Simulation summary

formula & symmetry & theory & incompressibility [GPa] \\
\hline
TiPdGe & P$\bar{6}$m2 & GGA-PBEsol & 165 \\